Computed values

According to rev-vdW-DF2, the cyclo[C(CH2CH3)(SiH3)CHCHCHCH] ring on Ni-terminated Ni2Si(100), δ phase, axes ordered b < a < c has a minimum adsorbate–surface Si–Ni distance of 2.25 angstrom, a minimum adsorbate–surface H–Ni distance of 1.56 angstrom, a minimum adsorbate–surface C–Ni distance of 2.06 angstrom, a maximum C-C bond length within the adsorbate of 1.57 angstrom, a d(C–Si) in the adsorbate of 1.92 angstrom and a d_max(Si-H) within the adsorbate of 1.78 angstrom.

At the rev-vdW-DF2 level, SiH3(NMe2) adsorbed on bare NiSi(010), in the setting Pnma, whose b is the shortest axis (associative (non-dissociative) adsorption at 0.89 nm⁻²) (remark: may include a relaxation of the slab itself; the thin slab distorts; the surface is metastable, as it has a lower form) shows a shortest Si-Ni bond length between adsorbate and surface of 2.23 angstrom.